According to r2SCAN-D4//ωB97X-D3(BJ), the gas-phase dissociation InMe(SiH3) → InMe + SiH3 (remark: not checked against measurements) has a BDE(0 K) of 1.13 eV.